DFT results

With r2SCAN+rVV10, we obtain for PH3 adsorbed on the amorphous SiO2 surface carrying 4.1 OH per square nanometre (coverage 0.69 per nm², intact) (remark: one small patch, and a learned potential made the glass; the surface is metastable, as it has a lower form) a deformation energy of the substrate of 0.02 eV, a ΔE_def of the adsorbate of 0.02 eV, an interaction energy of the deformed adsorbate and surface of -0.52 eV, a dispersion component of the adsorption energy from the nonlocal correlation functional of -0.15 eV, an adsorption-induced change in zero-point energy of 0.06 eV and a largest harmonic wavenumber of the adsorbed species of 2464 1/cm.